According to WC, PbZrO₃ (Amm2) has a hole mass (harmonic mean over directions) of 0.590 m_e.
According to rev-vdW-DF2, HfSnPt2S8 (P2/m) (on the lattice of HfSnPt2Se8) has a hole mass (harmonic mean over directions) of 1.262 m_e.